Task: estimate the PBEsol on r²SCAN+rVV10 geometries result for a substrate-free HfO2 film 5 cation layers thick, cut parallel to the (-101) plane of the monoclinic P21/c crystal (no adsorbates) (remark: not checked against measurements).
Answer: surface energy σ (mean of both faces) 1.5 J/m², relative energy ΔE referenced to monoclinic P21/c bulk 647.9 meV per cation and size of the vacuum-level shift from one face to the other 0.00 eV